r2SCAN on HSE06 geometries predicts that the tungsten–lanthanum complex (W_Hf–La_Hf) in monoclinic HfO₂ (charge +2, spin 1/2, about C1 symmetry, nucleus: Hf with 7 O at 2.01 to 2.24 Å, 2.22 Å from the atom with the most spin) has a net spin on the atom (in its Voronoi cell) of -0.005 electrons.